Calculated properties

ZrO2 + 6.25 at.% Si (cation basis), orthorhombic Pbca, antipolar, Zr30Si2O64 SQS supercell, one configuration, matched to the polar phase's (001) plane at -1% biaxial strain, own lowest-energy orientation / HSE06 on r²SCAN+rVV10 geometries (remark: not checked against measurements) / computed band-gap energy (counting any defect levels): 5.08 eV
Rh (space group Fm-3m), Au substituting for Rh at an intrinsic stacking fault (ISF) on (111) / r2SCAN meta-GGA (remark: this method missed its lab check) / change in fault energy per 1% of sites, estimated for a dilute random solid solution: -0.7 mJ/m²
H-covered Si0.75Ge0.25(001)-2×1, strained to the lattice of Si (−1.0%), reaction PH3(g) + H* → PH2* + H2(g) (exchange with a surface group; the two bonds swap partners) at a surface Si atom, 2.36 nm² cell / HSE06-D3(BJ)//r²SCAN+rVV10 (remark: not checked against measurements; one random arrangement of the alloy) / adsorption energy before reaction (negative if bound): -0.31 eV / reaction energy ΔE, separated reactants → separated products: -0.36 eV / reaction energy ΔE, separated reactants → adsorbed products (before desorption): -0.42 eV / desorption energy of the gaseous product: 0.06 eV
4H-SiC (space group P63mc), Cu on Si's site, 4H polytype, charge 0, spin 3/2, on the hexagonal site of Si, about C3v symmetry, nucleus: Cu with 4 C at 2.01 to 2.02 Å, part of the defect and with the most spin / PBEsol on HSE06 geometries (remark: not checked against measurements) / e²Qq/h for ⁶³Cu: -1.50 MHz
hydroxylated α-cristobalite SiO2(101) (single silanols, 4.9 OH/nm²), N atom (in a molecule with no bond to the surface; bonded to 2 H and C; accepting an H bond from O, donating an H bond to O) of intact adsorbed aniline, adsorbed at an areal density of 0.61/nm² / r²SCAN ΔSCF on r²SCAN+rVV10 geometries (remark: its lab check passed, but had no case like this) / N 1s XPS binding energy referred to the vacuum level of the surface before adsorption and calibrated to a single measured peak: 405.30 eV
amorphous mixed oxide of indium, gallium and zinc in the atomic proportions 4:1:1, O atom (neighbours Ga at 1.96 Å (which has 4 O), In at 2.11 Å (5 O), In at 2.16 Å (5 O), In at 2.65 Å (6 O); 1.96 Å from the defect) at an O vacancy (charge +2; the missing O was bonded to 3 In and 1 Ga; nearest metals In at 2.2 Å, In at 2.3 Å, In at 2.4 Å, Ga at 2.4 Å and In at 3.1 Å), broadening = 1 eV, energy calibrated to expt. ZnO peak / LAK with a full core hole on r²SCAN geometries (remark: not checked against measurements; a learned potential made the glass) / O K-edge absorption cross section at the 1st of 3 peaks: 1.23 Mb / σ_abs at O K-edge peak 2 of 3: 0.53 Mb / O K-edge absorption cross section at the 3rd of 3 peaks: 0.48 Mb
Cl⁺ fragment ion production via e⁻ + RuClBr3 → RuBr3 + Cl⁺ + 2e⁻ in the gas phase / B2GP-PLYP-D3(BJ)//ωB97X-D3(BJ) (remark: not checked against measurements) / E_th (thermochemical, 0 K): 15.71 eV
gas-phase dissociative ionization e⁻ + SnMe3(OPh) → SnMe2(OPh) + CH3⁺ + 2 e⁻ / r²SCAN-D4//ωB97X-D3(BJ) (remark: not checked against measurements) / E_th (thermochemical, 0 K): 12.78 eV
wurtzite AlN with In on 4.17% of the cation sites and La on 4.17% of the cation sites, stress-free, one quasi-random Al44In2La2N48 cell / DFT-LDA / √(C_33^D/ρ): 9.87 km/s
wurtzite BeO, F in an interstitial position, lowest-energy state along the hop path / HSE06 hybrid DFT (remark: a rival form or path lies close; not checked against measurements) / relaxation volume in charge state -1 with the Fermi level at the valence band maximum: 13.3 Å³ / Ω_rel for q = -1 with E_F at the conduction-band minimum: 5.3 Å³
Ti adatom on a free-standing 1H-MoS2 monolayer with a nearest-neighbour S divacancy in the top layer / r²SCAN+rVV10 (remark: not checked against measurements; from below, a trap on the path costs more to leave) / through-sheet diffusion barrier from above, starting at the landing site: 3.15 eV / E_b(bottom→top) through the sheet, referenced to the landing site: 1.37 eV
unsupported 8-cation-layer Hf0.5Zr0.5O2 (-101) slab cleaved from the monoclinic P21/c phase, alternating Hf and Zr planes, 3 O adsorbed as peroxide on each surface per 35 Å² cell / LDA on r²SCAN+rVV10 geometries (remark: not checked against measurements) / surface energy γ (mean of both faces, relative to the crystal and free O2 at 0 K): 1.76 J m⁻² / E_rel w.r.t. monoclinic P21/c bulk and O2(g) at 0 K: 481.1 meV per cation / ΔE per O added as peroxide (from bare film + O2, ΔE < 0 favourable): 0.133 eV / abs(E_vac(top face) − E_vac(bottom face)): 0.00 eV
SiCl2I/CoSi2(111) (Si-terminated) / rev-vdW-DF2 / total net Bader charge summed over the adsorbate atoms: -0.19 e / adsorption-induced work function shift Δφ for a surface area of 1.12 nm² per adsorbate: 0.42 eV / top harmonic vibrational frequency of the adsorbed species: 474 cm^-1
bixbyite In2O3, Si–N complex (Si_In–N_O), charge 0, C1 symmetry, atom: the defect's N, with 1 Si, 3 In and 1 O as neighbours / r2SCAN meta-GGA (remark: the structure may be metastable in r2SCAN) / highest single-atom vibrational wavenumber with all other atoms frozen: 794 cm^-1 / single-atom vibrational frequency along the axis of intermediate stiffness with all other atoms frozen: 497 cm^-1 / single-atom vibrational frequency in the softest direction with all other atoms frozen: 494 cm^-1
aqueous equilibrium [CoCl3(H2O)3]⁻ ⇌ [CoCl3(OH)]²⁻ + 2 H2O + H⁺ / PBE0-D3(BJ)/SMD//B3LYP-D4 with no outer waters and a literature proton hydration energy (remark: the same calculation in ωB97M-V/SMD missed its lab check; the method's mean absolute error on like measurements is 4.1 log units) / negative base-10 logarithm of the acid dissociation constant at 25 °C: 7.2
the reaction cyclo[CH2CH2CH2CH2CH2CH]* → cyclo[CH2CH2CH2CH2CHCH]* + H* on Al-terminated RuAl(100) / r²SCAN+rVV10//rev-vdW-DF2 (remark: the same calculation in rev-vdW-DF2 missed its lab check) / activation energy from the adsorbed reactant: 1.27 eV
0.5 ML O(3-fold hollow)/Mo(110)-(2×1), surface Mo atom (bonded to 2 O and 10 Mo, and to O of the adsorbate; 1.1 Å below the adsorbate-free surface's top heavy atom) beside intact adsorbed W(CO)6, adsorbed at an areal density of 0.89/nm² / r²SCAN ΔSCF on r²SCAN+rVV10 geometries (remark: its lab check passed, but had no case like this; at best metastable, as a reacted form is lower) / E_B(Mo 3d5/2) (E_F = 0, calibrated to one experimental line): 228.30 eV / ΔE_B(Mo 3d5/2) relative to the substrate line: 0.40 eV / Mo 3d5/2 XPS shift due to initial-state effects, measured from the substrate's own peak: 0.46 eV / relaxation contribution to the Mo 3d5/2 chemical shift with respect to the substrate peak: -0.06 eV
Σ7 (312) twin boundary in B20 CoSi / DFT (PBEsol) (remark: not checked against measurements) / grain boundary energy: 1.266 J m⁻²
amorphous In-Ga-Zn oxide (In:Ga:Zn = 1:3:2), O atom (bonded to 2 In and 1 Ga; 2.99 Å from the defect) at interstitial H (charge -1; as a hydroxyl; nearest metals Ga at 2.4 Å, Ga at 2.5 Å, Ga at 2.5 Å, Ga at 2.7 Å and In at 3.3 Å) / r2SCAN meta-GGA (remark: such values missed their lab check; a learned potential made the glass; it may ionize in a larger cell; metals trap two of the electrons, and in HSE06 such forms are almost never as stable as charge +1; the sign means little, as η is near 1) / ¹⁷O C_Q: 4.97 MHz / electric-field-gradient (EFG) asymmetry η: 0.93
SnO2 (P42/mnm) at a substitutional Mo doping level of 8.6×10²⁰/cm³ (3.12% of Sn positions), neutral dopants on a regular lattice, r2SCAN cell of the dopant-free crystal, SOC off / TASK on r²SCAN geometries (remark: not checked against measurements) / computed mean energy of the lowest majority-spin impurity band in the gap (above the valence band edge): 1.62 eV / computed bottom of the lowest majority-spin impurity band in the gap (above the valence band edge): 1.61 eV / computed top of the lowest majority-spin impurity band in the gap (above the valence band edge): 1.62 eV / occupation of the lowest majority-spin impurity-derived band between the VBM and CBM: 100 % / share on Mo of the lowest majority-spin impurity band in the gap: 77 % / share on Mo's neighbors of the lowest majority-spin impurity band in the gap: 8 %
gas-phase reaction Mo(CH2CHCH2)4 → MoH(CH2CHCH2)3 + CH2CCH2 / r²SCAN-D4//PBE0-D3(BJ) (remark: not checked against measurements) / molar reaction enthalpy at 298 K: 192.7 kJ/mol
Cl* on Ru(0001) with 6.9 pre-adsorbed Cl* per nm², 1.02 nm² of surface per periodic cell / optB88-vdW//rev-vdW-DF2 (remark: the same calculation in rev-vdW-DF2 missed its lab check on clean surfaces) / binding energy to the surface (negative if bound): -2.83 eV / change in adsorption energy relative to the clean surface (positive = weaker binding): 1.11 eV
Cs (single atom) / free-standing 1L h-BN with tetravacancy (1 B + 3 adjacent atoms missing) / RPBE on r²SCAN+rVV10 geometries (remark: the same calculation in r2SCAN+rVV10 missed its lab check) / E_bind at the most favourable binding site, free-atom reference, positive when bound: 0.49 eV / saddle-point energy for permeation relative to the free atom: 6.84 eV / ΔE at the most stable site, relative to an adatom on the defect-free sheet: -0.58 eV / transition-state energy of through-layer migration, adatom on the pristine layer as reference: 6.75 eV
O vacancy close to the interface between Al2O3 and 4H-SiC(0001), 1.8 Å into the amorphous Al2O3 from interface 2, the C face, (000-1), of 4H-SiC against Al2O3, at a site bonded to 3 Al, Fermi level at the VBM of 4H-SiC, against O2 molecules / HSE06 hybrid DFT (remark: one site in one model; not converged with the cell's size; not checked against measurements) / E_form(q = -2): 11.41 eV